Simulation summary

## interstitial boron at the (101)/[010] symmetric tilt boundary in θ-phase CuAl$_{2}$, one solute atom per 0.92 nm²
DFT-r2SCAN results
remark: not checked against measurements; a lower structure of the clean boundary exists
minimum segregation energy over all sites, referenced to an interstitial site in bulk CuAl$_{2}$ (negative = attractive): -0.39 eV

## interstitial N at the metastable form of the coincidence interface of Al-terminated θ-CuAl2(001) with N-terminated WC-type TaN(0001), one solute atom per 1.08 nm², matched at 3:15 surface cells, rotated by 15°, TaN strained by 0.1% and -3.7%
DFT-PBEsol results
remark: not checked against measurements; an idealized interface, with no sites tried inside the TaN; the clean interface may be only metastable; a lower structure may exist
minimum segregation energy over all sites, referenced to an interstitial site in bulk CuAl$_{2}$ (negative = attractive): -0.28 eV